DFT results

With PBEsol, we obtain for YCo₂Ge₂ in I4/mmm a density of states within about 0.2 eV of the Fermi energy of 0.629 states/eV per atom. With PBEsol, we obtain for a (0001) slab of Ru (about 13 Å thick, with Pt for the outermost Ru) a density of states within about 0.2 eV of the Fermi energy of 0.950 states/eV per atom. Calculations on the (010) surface of Fe3Co2Ni in Cmmm (17.5 Å film) with r²SCAN+rVV10 yield a density of states within about 0.2 eV of the Fermi energy of 0.748 states/eV per atom, a near-EF spin polarization of -65.21 % and a maximum site-projected spin moment of 3.151 μB. With PBE, we obtain for the (111) facet of L12 Pt₃Al (4.5 Å film) a density of states within about 0.2 eV of the Fermi energy of 0.923 states/eV per atom. Calculations on the (100) facet of ordered W₀.₅Mo₀.₅Si₂ in C2/m (7.8 Å film) with LDA yield a density of states within about 0.2 eV of the Fermi energy of 0.502 states/eV per atom. With r²SCAN+rVV10, we obtain for ReSi in P213 a density of states within about 0.2 eV of the Fermi energy of 0.614 states/eV per atom. With r2SCAN, we obtain for the (10-10) facet of MoN in P6₃/mmc (12.4 Å film) a density of states within about 0.2 eV of the Fermi energy of 0.496 states/eV per atom. Calculations on the (10-11) facet of hcp Fe (9.3 Å film) with PBE (remark: doubtful) yield a density of states within about 0.2 eV of the Fermi energy of 1.632 states/eV per atom. Calculations on a (001) film of Nb (about 10 Å thick, with Ag for the outermost Nb) with PBEsol yield a density of states within about 0.2 eV of the Fermi energy of 1.035 states/eV per atom. Calculations on the (110) facet of CsCl-type ScAg (9.6 Å film) with PBEsol yield a density of states within about 0.2 eV of the Fermi energy of 1.060 states/eV per atom. Calculations on the (110) surface of Ta in Im-3m (11.6 Å film) with MS2 yield a density of states within about 0.2 eV of the Fermi energy of 1.320 states/eV per atom. Calculations on NiAs-type CrSb with LDA (remark: doubtful) yield a density of states within about 0.2 eV of the Fermi energy of 0.690 states/eV per atom and a mean Fermi speed of 3.535 10⁵ m/s. With PBEsol, we obtain for the (11-20) facet of layered LiTiO₂ (7.2 Å film) a density of states within about 0.2 eV of the Fermi energy of 0.259 states/eV per atom. Calculations on the (100) facet of Nb₃B₂ in P4/mbm (6.2 Å film) with LDA yield a density of states within about 0.2 eV of the Fermi energy of 0.849 states/eV per atom. Calculations on HfNbS4 in P2/m with LDA yield a density of states within about 0.2 eV of the Fermi energy of 0.379 states/eV per atom. With LDA, we obtain for the (100) surface of CrB-type CaSi in Cmcm (4.5 Å film) a density of states within about 0.2 eV of the Fermi energy of 1.213 states/eV per atom. Calculations on the (110) facet of L10 NiPt in P4/mmm (5.7 Å film) with PBEsol yield a density of states within about 0.2 eV of the Fermi energy of 1.682 states/eV per atom, a near-EF spin polarization of -43.54 % and a maximum site-projected spin moment of 0.882 μB. With PBE, we obtain for the (010) facet of Nb₃CN₂ in Immm (8.8 Å film) a density of states within about 0.2 eV of the Fermi energy of 0.498 states/eV per atom. Calculations on the (0001) facet of hcp Sc (10.2 Å film) with PBE yield a density of states within about 0.2 eV of the Fermi energy of 2.561 states/eV per atom. Calculations on the (100) facet of LaMnSi in P4/nmm (8.0 Å film) with rVV10 yield a density of states within about 0.2 eV of the Fermi energy of 1.109 states/eV per atom, a near-EF spin polarization of -13.38 % and a maximum site-projected spin moment of 1.999 μB. With LDA, we obtain for the (100) facet of B27 TiSi (13.1 Å film) a density of states within about 0.2 eV of the Fermi energy of 0.571 states/eV per atom. With r2SCAN, we obtain for the (001) facet of Ta₃Ge₅Si in C2 (20.3 Å film) a density of states within about 0.2 eV of the Fermi energy of 0.438 states/eV per atom. With PBE, we obtain for the (100) facet of D022 NbGa₃ (5.7 Å film) a density of states within about 0.2 eV of the Fermi energy of 0.721 states/eV per atom. Measurements on Pt3Mn (Pm-3m) find an ordered moment of 3.6 μB (Cu3Au type, for Mn, 77 K, atomically ordered). Calculations on Cu3Au-type Pt₃Mn with PBE yield a density of states within about 0.2 eV of the Fermi energy of 0.818 states/eV per atom, a mean Fermi speed of 4.078 10⁵ m/s, a near-EF spin polarization of 23.22 % and a maximum site-projected spin moment of 3.811 μB.